Calculated properties

| Crystal | Case | Theory | Remark | Nearest Ni neighbour distance from the W solute [Å] | Nearest Al neighbour distance from the W solute [Å] | Bader charge of the W solute [e] | Voronoi cell volume of the W solute [Å^3] |
|---|---|---|---|---|---|---|---|
| W substituted at Ni sites of the NiAl(110)/wurtzite AlN(000-1) coincidence interface, N-terminated on the AlN side | most favorable segregation site, 1 solute per 0.93 nm², supercell with 8:11 surface cells, rotation angle 12.4°, in-plane strains in AlN of 3.7% and -2.7% | DFT (r2SCAN) | an idealized interface, with no sites tried inside the AlN | 2.40 | 2.62 | 0.05 | 12.3 |